First-principles data

compound, space group, case, functional, remark, formation energy [eV]
Hf3TaS4Se4, No. 8, "neutral vacant Se site (site 1 of 4), 24-atom supercell, elemental reference states", rVV10, -, 3.48
Ag3Cu2Al3, No. 156, "neutral Al-on-Cu antisite (next to 3 Al and 9 Cu), 32-atom supercell, elemental reference states", rMS-RPBEl, doubtful: it includes the strain energy of another functional's geometry, -0.29
MgHgSeTe, No. 25, "neutral vacant Hg site, 32-atom supercell, elemental reference states", DFT (PBEsol), doubtful, 2.12
Zn8S4Se3Te, Pmm2, "neutral Zn vacancy (site 4 of 5), 32-atom cell, from the pure elements", SevenNet-0 (machine-learned potential), -, 2.61
LaCoNi, P-6m2, "neutral Co interstitial, 24-atom cell, from the pure elements", DFT (PBEsol), -, 1.54
Nb14WZn, No. 123, "neutral Zn-on-Nb antisite (site 2 of 5), 32-atom supercell, elemental reference states", HSE06 hybrid DFT, doubtful: it includes the strain energy of another functional's geometry, -0.06
Ti4AuSbN2, P-6m2, "neutral Sb vacancy, 32-atom cell, from the pure elements", r2SCAN+SOC, "doubtful: the cell, or its vacuum, may be too small for this result", 0.28
CaIr4Zn8, I4/mmm, "neutral Ca-on-Ir antisite, 26-atom cell, from the pure elements", PET-OMAD-S (machine-learned potential), -, 1.49
ZnV2O6, No. 38, "neutral Zn-on-vanadium antisite (7-fold site), 36-atom supercell, elemental reference states", HSE06 hybrid DFT, doubtful: it includes the strain energy of another functional's geometry, 10.24
TiCoNi2Al4, P4/mmm, "neutral Co-on-Al antisite, 32-atom cell, from the pure elements", DFT (PBEsol), -, 0.70
In2Ga2AlN5, No. 8, "neutral Ga self-interstitial, 30-atom supercell, elemental reference states", LAK, doubtful: it includes the strain energy of another functional's geometry, 7.85
Y2PtNi3Si4, No. 115, "neutral vacant Y site, 30-atom supercell, elemental reference states", SG4, doubtful: it includes the strain energy of another functional's geometry, 5.16
Ca2Ag4ZnGa3, P-4m2, "neutral Ca vacancy, 30-atom cell, from the pure elements", DFT (PBEsol), -, 3.10
ScRhCoIn, No. 216, "neutral vacant Sc site, 32-atom supercell, elemental reference states", r2SCAN meta-GGA, -, 4.24
Ga7N2P2As3, P1, "neutral N-on-P antisite (site 1 of 2), 28-atom cell, from the pure elements", rMS-RPBEl, doubtful: it includes the strain energy of another functional's geometry, 0.79
VNi2Al3, No. 123, "neutral N interstitial defect, 24-atom supercell, elemental reference states", DFT (PBEsol), doubtful: two programs disagree under PBEsol, -1.96
Sc2BiSbTe6, No. 8, "neutral vacant Te site (site 4 of 6), 30-atom supercell, elemental reference states", r2SCAN+D3(BJ), -, 2.82
ZnIn2, No. 225, "neutral Zn-on-In antisite, Zn-rich limit, 24-atom supercell", SevenNet-l3i5 (machine-learned potential), -, 0.24
Cd4Hg3Se3Te4, No. 8, "neutral vacant Se site (site 2 of 3), 42-atom supercell, elemental reference states", DFT (PBEsol), -, 2.01
CsAgF3, No. 65, "neutral vacant F site (site 1 of 2), 30-atom supercell, elemental reference states", DFT (PBEsol), -, 2.08
Sc2HfPt9, No. 123, "neutral vacant Pt site (site 4 of 4), 24-atom supercell, elemental reference states", DFT (PBEsol), -, 2.21
Ag2SnSbTe4, No. 10, "neutral Sn-on-Sb antisite, 32-atom supercell, elemental reference states", r2SCAN meta-GGA, -, -0.38
Tl2ZnSiTe4, No. 121, "neutral vacant Te site, 32-atom supercell, elemental reference states", WC, doubtful: it includes the strain energy of another functional's geometry, 1.61
SiSn, No. 69, "neutral Sn-on-Si antisite, Si-rich limit, 48-atom supercell", r2SCAN meta-GGA, -, -0.66